First-principles data

ordered Hg<sub>0.5</sub>Zn<sub>0.5</sub>Te(11-20) slab (R3m), 4.4 Å thin film / WC / CBM depth below vacuum: 3.45 eV
MgCdSe2 (R3m), (11-20) surface, 4.3 Å film / DFT (PBE) / CBM depth below vacuum: 3.66 eV
fluorite-type CoSi<sub>2</sub>(110) slab, 3.8 Å thin film / MACE-MPA-0 (machine-learned potential) / γ<sub>surf</sub>: 1.59 J/m2
ordered In<sub>0.5</sub>Ga<sub>0.5</sub>Se (Cm) / HSE06@PBE / computed E<sub>g</sub>: 1.10 eV
In<sub>2</sub>GaP<sub>2</sub>As(010) slab (Imm2), 6.1 Å thin film / HSE06@PBE / CBM depth below vacuum: 4.19 eV
GaNbO<sub>4</sub> (C2/m) / HSE06@PBE / computed E<sub>g</sub>: 5.60 eV
ordered Sn<sub>0.5</sub>Ge<sub>2.5</sub>N<sub>4</sub> (Pm) / SevenNet-l3i5 (machine-learned potential) / mean atomic volume: 13.4 Å^3/atom
Ta<sub>2</sub>VC<sub>3</sub>(001) slab (Immm), 9.2 Å thin film / DFT (PBE) / N(E) within ~0.2 eV of E<sub>F</sub>: 0.544 states/eV per atom
C14 HfAl2 (P63/mmc), (10-10) surface, 4.5 Å film / PET-MAD-S 1.6 (machine-learned potential) / γ<sub>surf</sub>: 1.86 J/m2
WTiO4 (Cmmm), (010) surface, 6.9 Å film / vdW-DF-C09 / WF: 5.12 eV
rock-salt AlN(110) slab, 8.6 Å thin film / HSE06 hybrid DFT / CBM depth below vacuum: 3.17 eV; vs experiment: AlN (P63mc): electron affinity 1.9 eV
Y2Sc2AlInN6 (P2/m) / DFT (PBEsol) / G<sub>Hill</sub>: 111.6 GPa / Young's modulus (Voigt–Reuss–Hill average): 279.9 GPa / highest phonon frequency at q = 0 for the cell used in the calculation: 662.1 cm⁻¹ / Poisson's ratio (Voigt–Reuss–Hill average): 0.254 / isotropic aggregate V<sub>P</sub>: 7.750 km s⁻¹ / polycrystalline transverse sound velocity: 4.449 km s⁻¹
InP / GFN1-xTB (tight binding) / isotropic aggregate V<sub>P</sub>: 4.733 km s⁻¹ / polycrystalline transverse sound velocity: 2.359 km s⁻¹ / Debye temperature derived from elastic moduli: 263.8 K; vs experiment: longitudinal speed of sound 5.13 km/s, transverse speed of sound 3.08 km/s, Debye temperature 420 K (cubic, 300 K)
ordered Ga<sub>0.5</sub>Al<sub>0.5</sub>N, (11-20)-cut slab, thickness ≈ 8 Å, B substituted for the outermost Ga / r2SCAN meta-GGA / IP: 5.50 eV
Sn<sub>2</sub>CGe (R3m) / DFT (PBE) / N(E) within ~0.4 eV of E<sub>F</sub>: 0.209 states/eV per atom
ZrNbBSi (R3m) / WC / N(E) within ~0.2 eV of E<sub>F</sub>: 0.384 states/eV per atom / avg. Fermi velocity v<sub>F</sub>: 3.786 10⁵ m/s
MgO / HSE06 hybrid DFT / computed largest energy gap near the Fermi level: 6.594 eV / computed energy separation between the highest filled and lowest empty states: 6.594 eV; vs experiment: band gap 8.0 eV (rock-salt, approximate value)
CsRbPtI6 (F-43m) / LAK / electron effective mass m*: 0.35 m₀
RhNiAs(100) slab (P4/nmm), 7.1 Å thin film / DFT (PBE) (remark: doubtful: it includes the strain energy of another functional's geometry) / γ<sub>surf</sub>: 1.44 J/m2
NbMo<sub>5</sub>(100) slab (P2/m), 5.5 Å thin film / DFT (PBE) / N(E) within ~0.2 eV of E<sub>F</sub>: 1.211 states/eV per atom
MgGaN (P4/nmm) / SevenNet-l3i5 (machine-learned potential) / compression modulus: 72 GPa
B<sub>2</sub>NP(11-20) slab (P3m1), 4.3 Å thin film / DFT (PBE) / CBM depth below vacuum: 5.23 eV
tetragonal SnF<sub>2</sub>(001) slab, 8.2 Å thin film / GLLB-SC / computed E<sub>g</sub>: 5.94 eV
Hf<sub>5</sub>C<sub>2</sub>N<sub>3</sub> (I4/mmm) / PET-MAD-S 1.6 (machine-learned potential) / single-crystal elastic constant C44: 131.9 GPa
MgCd<sub>2</sub>ZnTe<sub>4</sub>(010) slab (Cm), 9.2 Å thin film / DFT (PBE) / computed E<sub>g</sub>: 1.69 eV
t-ZrO<sub>2</sub>(100) slab, 3.6 Å thin film / DFT (PBE) / computed E<sub>g</sub>: 3.60 eV; vs experiment: bulk ZrO2 (tetragonal, P42/nmc): band gap 5.8 eV
MgGeSi<sub>2</sub>N<sub>4</sub> (I-4) / r2SCAN+SOC / mean atomic volume: 11.4 Å^3/atom
spinel MgRh<sub>2</sub>O<sub>4</sub>, neutral Mg vacancy (VMg), 28-atom simulation cell, with respect to the elemental phases / DFT (PBEsol) / formation energy: 4.60 eV
Fe2Ni (P-3m1) / DFT (PBE) / N(E) within ~0.2 eV of E<sub>F</sub>: 1.240 states/eV per atom / avg. Fermi velocity v<sub>F</sub>: 2.683 10⁵ m/s / spin polarization near the Fermi level: -48.68 % / max. atomic spin moment m<sub>s</sub>: 2.452 μB
ordered Sn<sub>0.5</sub>Ge<sub>0.5</sub>O<sub>2</sub> (Pmn2<sub>1</sub>), Bi at the Sn position (BiSn), sublattice concentration 1/4 / DFT (PBE) / a: 3.123 Å / lattice constant b: 9.462 Å / lattice parameter c: 4.666 Å / average bond length at the dopant site (6 nearest neighbors): 2.179 Å / change in cell volume per atom: 3.539 %
Bi4Se3SI4 (Pm) / r2SCAN meta-GGA / crystallographic density D<sub>x</sub>: 6.458 g/cm³ / mean NN distance: 2.865 Å / a: 8.929 Å / lattice constant b: 4.243 Å / lattice parameter c: 10.95 Å / β angle of the conventional unit cell: 90.42 deg
CuInO<sub>2</sub>(11-20) slab (R3m), 3.5 Å thin film / DFT (PBE) / mean NN distance: 1.955 Å / film thickness t from the outermost nuclear positions: 2.143 Å / shortest interatomic contact: 1.869 Å